With PBEsol on HSE06 geometries, we obtain for a vacancy–Sr defect pair (v_{O}–Sr_{La}) in A-lanthana (charge 0, spin 1/2, on the O site with 6 La at a mean 2.73 Å, about Cs symmetry, nucleus: Sr with 6 O at 2.38 to 2.87 Å, part of the defect, 5.65 Å from the atom with the most spin) a nuclear quadrupole coupling constant of ⁸⁷Sr of 49.6 MHz and a Voronoi atomic spin population ρ of 0.107 electrons.
Calculations on an H atom (neighbours Ga at 1.69 Å (which has 3 O), Ga at 1.79 Å (3 O); nearest O at 2.66 and 2.82 Å) at an O vacancy holding one H (charge +1; as H on metal; the missing O was bonded to 3 Ga; nearest metals Ga at 1.7 Å, Ga at 1.9 Å, Ga at 2.8 Å, Ga at 2.9 Å and Ga at 3.2 Å) in a-Ga₂O₃ with r²SCAN (remark: such values missed their lab check, which had only other elements; a learned potential made the glass) yield a ²H QCC (C_Q) of 0.065 MHz and an electric field gradient asymmetry parameter of 0.37.
Calculations on a H–La defect pair (Hᵢ–La_{Zr}) in zircon (ZrSiO₄) (charge -1, spin 1/2, about C1 symmetry, nucleus: H with 1 O at 0.99 Å, part of the defect, 2.61 Å from the atom with the most spin) with DD-PBE0 on HSE06 geometries (remark: this charge is never the stable one) yield a ¹H Fermi contact coupling of 8.68 MHz, a ¹H anisotropic hyperfine constant b (A∥ = a + 2b) of 4.25 MHz and a Voronoi atomic spin population ρ of 0.016 electrons.
Calculations on a primary F recoil in aluminium fluoride (176-atom α-AlF₃ supercell at 0 K, knock-on atom bonded to 2 Al, direction [0.76 0.24 -1 0.91], angle to nearest bond 28°, miss distance 0.7 Å at the F atom 5.0 Å ahead, single MD run after a 46.9 eV kick) with r²SCAN (remark: not checked against measurements) yield an E_stored (relaxed defect configuration) of 5.55 eV.
With HISS, we obtain for a C–As defect pair (C_{Ge}–As_{Ge}) in germanium (total magnetic moment 0 μB for q = +1 and 1 μB for q = 0) (remark: a lower electronic state was found; the pair isn't bound at some charges; one vibration describes it poorly; from an extrapolated curve; such values missed their lab check) a S_HR in charge state 0, from the geometry of charge state +1 of 43.
Calculations on an O vacancy near the interface of amorphous HfO2 on monolayer MoS2 (4.3 Å into the amorphous HfO2 from interface 2, at a site bonded to 4 Hf) with HSE06+D3(BJ) (remark: one site in one model; shallow levels aren't counted; includes a wider rearrangement of the stack; a lower structure may be missing) yield a stable charge state q for all Fermi levels in the gap of the MoS₂ monolayer of 2 e.
Calculations on Nb substituting for Ba (Nb_{Ba}) in rhombohedral BTO with DD-RSH-CAM yield a nearest-neighbour Nb–O distance, charge state +3 of 1.90 Å, a Nb off-site displacement, q = +3 of 1.07 Å, a nearest-neighbour Nb–O distance, charge state +2 of 1.95 Å, a Nb off-site displacement, q = +2 of 1.01 Å, a nearest-neighbour Nb–O distance, charge state +1 of 1.94 Å and a Nb off-site displacement, q = +1 of 1.12 Å.
Calculations on an O atom (bonded to 1 In and 3 Zn at 1.94 to 2.20 Å) in In-Zn-O in the amorphous phase (In:Zn at. ratio 1:3) (pristine, quenched model 5) with r²SCAN with semicore states (remark: such values missed their lab check; a learned potential made the glass) yield a ¹⁷O QCC (C_Q) of 2.44 MHz.
With HSE06 on r²SCAN geometries, we obtain for a Ga atom (bonded to 4 O; 3.58 Å from the defect) at interstitial H (charge +1; as a hydroxyl; nearest metals Ga at 2.5 Å, In at 2.6 Å, Ga at 2.6 Å, Ga at 2.7 Å and In at 2.8 Å) in In-Ga-O in the amorphous phase (In:Ga at. ratio 1:1) (remark: such values missed their lab check; a learned potential made the glass; includes a lasting rearrangement of the glass) a gallium-71 quadrupolar coupling C_Q of 14.1 MHz.
Calculations on a free-standing (110) film of 6 cation layers cut from rutile (P42/mnm) TiO2 (2×1 cell, bare, doped with 1 La for Ti and 1 interstitial H per 38 Å² cell, dopants in the outermost cation layer) with r²SCAN+rVV10 (remark: not checked against measurements; the k-mesh can miss a band edge) yield an ionisation energy I for the face near the dopant sites of 4.95 eV, an ionization energy I of the face farther from the dopants of 7.65 eV, an EA (surface nearest the dopants) of 2.61 eV, an electron affinity E_ea of the film face away from the dopants of 5.31 eV and a calculated energy band gap (counting any surface states) of 2.3 eV.
Calculations on a C atom (bonded to 1 O at 1.42 Å and 3 Si at 1.89 to 1.95 Å; 3.2 Å from the defect's centre; 0.8 Å into the 4H-SiC from the interface at the C face (000-1) of 4H-SiC) at interstitial H (charge +1; 0.2 Å into the amorphous SiO2 from the interface at the C face (000-1) of 4H-SiC) in a stack of nitrided SiO₂ layer on the basal faces of 4H-SiC with HSE06 (remark: one small model of the interface) yield an IAO-derived net atomic charge q(C) in the ground state of -0.54 e.
Calculations on Si(GeH₃)₂(OH)-GeH₃ (SiGe cluster model), second transition state of Si-Ge bond cleavage by OH⁻ with N(CH₃)₄⁺ in aqueous solution (3 further explicit waters, etchant at 1 mol/L, its parts already together, associative path; at this point: Si-Ge breaks) with ωB97M-V/SMD//B3LYP-D4 (remark: the vibrations don't confirm a saddle) yield a Si-Ge Wiberg bond order (bond to the leaving group) of 0.38, a q_IAO(central Si) of 0.99 e and an intrinsic atomic orbital (IAO) charge of the departing germanium of -0.25 e.
Calculations on Pt/TiN(111) (single adatom, 1 ML NH adsorbed at next-layer N sites) with r²SCAN+rVV10 (remark: this method missed its lab check on barriers; a lower site may have been missed; the adatom is metastable, as it's lower once it enters or rearranges the surface; it has partly or wholly broken a bond of the surface; an idealized termination) yield a lowest-barrier direction's hop activation energy of 0.133 eV.
With r²SCAN+rVV10//rev-vdW-DF2, we obtain for the reaction Co(EtCp)2* + O* → Co(EtCp)* + cyclo[C(CH2CH3)(O)CHCHCHCH]* on Co(0001) (remark: the same calculation in rev-vdW-DF2 missed its lab check; its magnetic state may differ from rev-vdW-DF2's; the program warned about an electronic state; the path may rise further; only an estimate, as no saddle converged) an activation energy relative to the separately adsorbed reactants of 1.72 eV.
Calculations on C on O's site next to La on Hf's site in monoclinic HfO2 in P21/c (charge +2, spin 1/2, on the O site with 3 Hf at a mean 2.08 Å, about C1 symmetry, nucleus: O with 1 C at 1.40 Å and 3 Hf at 2.22 to 2.39 Å, 1.4 Å from the atom with the most spin) with HSE06 yield an isotropic hyperfine interaction with the oxygen-17 nucleus of -17.7 MHz, an electron–nuclear dipolar coupling constant T for ¹⁷O (A∥ = A_iso + 2T) of -18.7 MHz, an oxygen-17 quadrupole coupling constant (QCC) of -6.79 MHz, an asymmetry parameter η of 0.43, a Voronoi atomic spin population ρ of 0.104 electrons and a N_s↑ − N_s↓ in the atom's PAW sphere of 0.002 electrons.
With TASK on r²SCAN+rVV10 geometries, we obtain for a shorted capacitor of polar (Pca21) ZrO2 (001) between N-ended WN(0001) electrodes (8 cation planes thick, NiAs-type WN strained to fit the film, abrupt single-domain model, polarization counted from cubic fluorite) (remark: not checked against measurements; the electrode is strained by up to 6.8%; an electrode reconstructed) an internal electric field along the film normal (positive along the polarization) of 12.9 MV/cm.
With PBE0-D3(BJ)//ωB97X-D3(BJ), we obtain for the gas-phase ligand exchange MoO2(acac)2 + SiH(CH3)3 → MoH(O)2(acac) + Si(CH3)3(OC(CH3)(CHC(CH3)(O))) (acac: acetylacetonate) (remark: not checked against measurements) a reaction enthalpy ΔH_r (298 K) of 62.6 kJ mol⁻¹.
Calculations on Si–O bond breaking by HF₂⁻ in aqueous solution for Si(CH₂SiH₃)(OH)₂–OSiH₃, a cluster model of a low-k dielectric film or silane monolayer (3 additional explicit H₂O, etchant at 1 mol L⁻¹, associative reaction path) with LC-ωPBE-D3(BJ)/SMD//B3LYP-D4 (remark: this method missed its lab check) yield an effective activation Gibbs energy at 25 °C (maximum rise above the lowest preceding minimum, reactants included) of 64.2 kJ mol⁻¹ and a log10 of the Eyring rate constant per bond (s⁻¹) at 25 °C and 1 M etchant of 1.5.
With RPBE//r²SCAN+rVV10, we obtain for the reaction O-H* + SiH3(NiPr2) → O-SiH3* + HNiPr2 (first ligand exchange) on GaAs(110) passivated with OH on Ga and H on As, one on each top-layer atom (cell cross-section 1.35 nm² parallel to the surface) (remark: not checked against measurements) an E_ads before reaction (negative = bound) of 0.30 eV, a reaction energy from separated reactants to separated products of -0.70 eV, an energy of the adsorbed products relative to the separated reactants, before desorption of -0.08 eV and an energy needed to release the adsorbed product into the gas phase of -0.61 eV.
With LC-ωPBE-D3(BJ)/SMD//B3LYP-D4, we obtain for the aqueous oxidation of the Si-Si bond of SiH2(SiH3)-SiH3 (a cluster model of silicon) by HO2⁻ (no further explicit waters, etchant at 1 mol/L, multistep oxidation) (remark: this method missed its lab check; no saddle was found, so a constrained structure stands in for it; with so few waters the separated reactants lie too high, so the etchant seems too reactive) a Gibbs energy of activation Δ‡G for TS1 measured from the isolated reactants (formation of the Si-O bond, 25 °C) of 33.9 kJ mol⁻¹.
Calculations on the aqueous cleavage of the B-O bond of B(OH)F-OSi(OH)3 (a cluster model of borosilicate glass) by F⁻ with NH4⁺ (3 additional explicit water molecules, 1 M preassociated etchant, associative pathway) with ωB97M-V/SMD//B3LYP-D4 (remark: this method missed its lab check; no saddle was found, so a constrained structure stands in for it) yield a third-step (B–O bond scission) transition-state electronic energy relative to the reactants at infinite separation of -11.9 kJ mol⁻¹.
With HSE06 on r²SCAN geometries, we obtain for an O atom (bonded to 3 In and 1 Zn; 2.89 Å from the defect) at an O vacancy holding one H (charge -1; as H on metal; the missing O was bonded to 3 In; nearest metals In at 1.7 Å, In at 2.3 Å, In at 2.5 Å, In at 3.0 Å and In at 3.0 Å) in In-Zn-O in the amorphous phase (In:Zn at. ratio 2:1) (remark: such values missed their lab check; a learned potential made the glass; the structure isn't a minimum in HSE06; it may ionize in a larger cell; metals trap two of the electrons, and in HSE06 such forms are almost never as stable as charge +1) a ¹⁷O QCC (C_Q) of -3.40 MHz.
With r²SCAN+rVV10//rev-vdW-DF2, we obtain for H2 adsorbed on Ir(111) precovered with 2.5 Me-amd per nm² (1.61 nm² cell, Me-amd: N,N'-dimethylacetamidinate) (remark: the same calculation in rev-vdW-DF2 missed its lab check on clean surfaces) an adsorption energy E_ads (negative = bound) of -0.10 eV.
Calculations on the reaction of MoOCl₃ with H₂O₂ to form MoO(OOH)Cl₂ and HCl in the gas phase with ωB97M-V//ωB97X-D3(BJ) (remark: this method missed its lab check on transition metals' reaction enthalpies) yield a reaction enthalpy ΔH_r (298 K) of -19.4 kJ mol⁻¹, a ΔG of reaction at 100 °C and 1 bar of -7.2 kJ mol⁻¹, a ΔG of reaction at 200 °C and 1 bar of -4.5 kJ mol⁻¹, a ΔG of reaction at 300 °C and 1 bar of -2.0 kJ mol⁻¹ and a ΔG of reaction at 400 °C and 1 bar of 0.3 kJ mol⁻¹.